DFT results

With N12, we obtain for MgGd3O (Pm-3m) (remark: not the ground state) a net magnetic moment μ of 4.16 Bohr magnetons per atom.
Calculations on MnNi2Pt9 (P-3m1) with HSE06 hybrid DFT yield a net magnetic moment μ of 0.82 Bohr magnetons per atom.
Calculations on Mg2VO3 (Immm) with MGGAC yield a net magnetic moment μ of 0.00 Bohr magnetons per atom.
Calculations on Fe2Co4AlGaC2 (I4/mmm) with r2SCAN+rVV10 yield a net magnetic moment μ of 0.79 Bohr magnetons per atom.
Calculations on CuCl3 (C2/m) (-3.6% uniaxial strain along [001]) with rVV10 yield a net magnetic moment μ of 0.00 Bohr magnetons per atom.
Calculations on BaSrLaRuO6 (R3) (+3% uniaxial deformation along [11-20], cell otherwise fixed) with DFT (PBEsol) (remark: not the ground state) yield a net magnetic moment μ of 0.30 Bohr magnetons per atom.
With DFT-LDA, we obtain for 1T-VS2 (+2.4% uniaxial deformation along [11-20], cell otherwise fixed) a net magnetic moment μ of 0.00 Bohr magnetons per atom.
Calculations on CuZn2As2O8 (P-1) with DFT (PBEsol) yield a net magnetic moment μ of 0.08 Bohr magnetons per atom.